{"compound": "Ti2Au3", "space_group": "Cmcm", "method": "r2SCAN", "enthalpy of formation [eV atom⁻¹]": -0.48}
{"compound": "Ag₂HfBr₅I", "space_group": "I4mm", "method": "rev-vdW-DF2", "remark": "doubtful", "hole conductivity effective mass (directional harmonic mean) [m0]": 1.052}
{"compound": "Fe₄CoGa₅", "space_group": "P4/mmm", "system": "-1% biaxial strain in the (001) plane", "method": "PBEsol", "N(E) within ~0.2 eV of E_F [states/eV per atom]": 0.974, "spin polarisation of the electronic states near the Fermi level [%]": -67.67, "maximum spin magnetic moment on a single atom [μ_B]": 0.717, "energy relative to the unstrained structure [meV per atom]": 2.015, "direction-averaged in-plane stress σ_ip (positive for tension) [GPa]": -2.472}
{"compound": "Nb₂MoO₈", "space_group": "Cmm2", "system": "-2.4% uniaxial strain along [010]", "method": "PET-MAD-S 1.6 (machine-learned potential)", "energy relative to the unstrained structure [meV per atom]": 6.463, "applied uniaxial stress (σ > 0 for tension) [GPa]": -6.116}
{"compound": "InAl₅P₅Sb", "space_group": "Cm", "method": "GFN1-xTB (tight binding)", "remark": "without LO-TO splitting", "highest optical phonon frequency at Γ [1/cm]": 440}
{"compound": "W₂CoAl₃", "space_group": "R-3m", "method": "EAM (force field)", "remark": "doubtful: it relaxed to a cell whose proportions differ from the given one's by over 8%", "elastic stiffness constant C44 [GPa]": 61.40, "isotropic Poisson ratio (VRH)": 0.349, "longitudinal sound velocity v_l (polycrystalline) [km/s]": 5.344, "aggregate shear-wave velocity V_S [km/s]": 2.575, "Debye characteristic temperature from elastic data [K]": 347.2}
{"compound": "HfTiBr₆", "space_group": "P-31m", "system": "+4.5% biaxial strain in the (11-20) plane", "method": "MGGAC", "remark": "doubtful: the cells may be in different spin or electronic states, so their differences needn't come from the stated change", "magnetic moment [μ_B/atom]": 0.25}
{"compound": "KHg2F5", "space_group": "Immm", "method": "vdW-DF3-opt2", "calculated band gap [eV]": 1.31}